amorphous phase of InGaZnO₄ (270 K/ps quench), In atom (bonded to 5 O and 1 H; to 6 O without the defect; 2.04 Å from the defect) at an O vacancy holding one H (charge +1; as H on metal; the missing O was bonded to 2 In and 2 Zn; nearest metals Zn at 1.7 Å, Zn at 2.0 Å, In at 2.1 Å, In at 3.0 Å and In at 3.5 Å); LAK on r2SCAN geometries (remark: such values missed their lab check, which had only other elements; a learned potential made the glass); quadrupole coupling C_Q of ¹¹⁵In 262 MHz
amorphous indium gallium zinc oxide with an atomic ratio of In:Ga:Zn = 5:1:3, In atom (bonded to 5 O; to 6 O without the defect; 2.96 Å from the defect) at an O vacancy holding two H (charge 0; as two H on metals; the missing O was bonded to 3 In and 1 Zn; nearest metals In at 2.0 Å, In at 2.5 Å, Zn at 2.5 Å, In at 2.7 Å and In at 2.8 Å); HSE06 on r2SCAN geometries (remark: such values missed their lab check, which had only other elements; a learned potential made the glass; includes a lasting rearrangement of the glass); quadrupole coupling C_Q of ¹¹⁵In 326 MHz
amorphous In-Ga-Zn oxide (In:Ga:Zn = 2:1:1), In atom (bonded to 6 O at 2.11 to 2.46 Å), defect-free, quenched sample 6; r2SCAN meta-GGA (remark: such values missed their lab check, which had only other elements; a learned potential made the glass); quadrupole coupling C_Q of ¹¹⁵In 223 MHz; field-gradient asymmetry η 0.82
In₂O₃ in the amorphous state, In atom (neighbours O at 2.05, 2.11, 2.16 and 2.28 Å; H at 1.88 Å; nearest metal In at 3.10 Å; 1.88 Å from the defect) at an O vacancy holding one H (charge +1; as H on metal; the missing O was bonded to 4 In; nearest metals In at 2.2 Å, In at 2.2 Å, In at 2.4 Å, In at 2.6 Å and In at 3.6 Å); r2SCAN meta-GGA (remark: such values missed their lab check, which had only other elements; a learned potential made the glass; includes a lasting rearrangement of the glass); quadrupole coupling C_Q of ¹¹⁵In -195 MHz; field-gradient asymmetry η 0.47
amorphous indium gallium zinc oxide with an atomic ratio of In:Ga:Zn = 3:1:2, In atom (bonded to 5 O; to 4 O without the defect; 2.48 Å from the defect) at interstitial H (charge -1; as a hydroxyl; nearest metals In at 2.4 Å, In at 2.5 Å, Ga at 2.6 Å, Zn at 2.7 Å and Zn at 2.8 Å); HSE06 on r2SCAN geometries (remark: such values missed their lab check, which had only other elements; a learned potential made the glass; metals trap two of the electrons, and in HSE06 such forms are almost never as stable as charge +1); quadrupole coupling C_Q of ¹¹⁵In 342 MHz
amorphous In-Zn-O with In:Zn = 5:1, In atom (bonded to 6 O; 3.23 Å from the defect) at interstitial H (charge -1; as H on metal; nearest metals In at 1.9 Å, In at 2.0 Å, In at 2.2 Å, In at 3.2 Å and Zn at 3.3 Å); LAK on r2SCAN geometries (remark: such values missed their lab check, which had only other elements; a learned potential made the glass; usually not the lowest form at this charge); quadrupole coupling C_Q of ¹¹⁵In -330 MHz
amorphous indium gallium zinc oxide with an atomic ratio of In:Ga:Zn = 10:1:1, In atom (bonded to 5 O at 2.05 to 2.20 Å), defect-free, melt-quenched sample 1; r2SCAN with semicore states (remark: such values missed their lab check, which had only other elements; a learned potential made the glass); quadrupole coupling C_Q of ¹¹⁵In -175 MHz
amorphous In-Ga-Zn oxide (In:Ga:Zn = 3:1:1), In atom (neighbours O at 2.08, 2.11, 2.21, 2.22 and 2.32 Å; nearest metal Zn at 3.19 Å; 2.2 Å from the defect) at an O vacancy (charge +2; the missing O was bonded to 3 In; nearest metals In at 2.2 Å, In at 2.2 Å, In at 2.7 Å, In at 3.4 Å and In at 3.6 Å); LAK on r2SCAN geometries (remark: such values missed their lab check, which had only other elements; a learned potential made the glass; includes a lasting rearrangement of the glass); quadrupole coupling C_Q of ¹¹⁵In -183 MHz; field-gradient asymmetry η 0.47